Task: estimate the r2SCAN result for a Se dopant on a Te site in HgCd₃Te₄ [I4̄2m, #121] (1 in 16).
Answer: substitution energy -0.2 eV

Q: What does BLYP give for InAuNi₂Sb [P3m1, #156]?
A: The density of electronic states g(E) within roughly 0.4 eV on either side of the Fermi level is 0.448 states/eV per atom.

Task: estimate the r2SCAN result for the (112̄0) face of Ga₃Ba₂Si [P6̄m2, #187] (8.6 Å film).
Answer: average nearest-neighbor distance ⟨d_NN⟩ 2.788 Å, height difference between the highest and lowest nuclei in the film 7.075 Å and min. internuclear distance 2.404 Å

Q: What does r2SCAN give for Ga₂PdIrLa [P4/nmm, #129]?
A: The density of electronic states g(E) within roughly 0.2 eV on either side of the Fermi level is 0.787 states/eV per atom.

Task: estimate the HISS+SOC result for the (100) face of GaNi₂Ge₂ [Pmmn, #59] (4.0 Å film) (remark: doubtful: it includes the strain energy of another functional's geometry).
Answer: E_surf 1.1 J m⁻²

Q: What does LDA give for the neutral Si self-interstitial in Ge₅Si [P2/m, #10] (72-atom cell, Si-rich) (remark: doubtful: it includes the strain energy of another functional's geometry)?
A: The energy of formation is 3.0 eV.

Q: What does r2SCAN give for a (110) film of YMnAu4 (about 8 Å thick, with Pd for the outermost Au)?
A: The electron work function is 3.9 eV.

Q: What does optB86b-vdW give for a neutral In vacancy defect in In₂ZnMg₆ [P6̄2m, #189] (27-atom cell)?
A: The density of electronic states g(E) within roughly 0.4 eV on either side of the Fermi level is 0.387 states/eV per atom.